SnGe$_{2}$Si$_{21}$ (#35) by PET-MAD-S 1.6 (machine-learned potential) -> speed of sound (longitudinal, polycrystalline) 7.054 km s⁻¹, shear sound speed (polycrystalline) 3.958 km s⁻¹, Debye temperature from elastic constants 467.5 K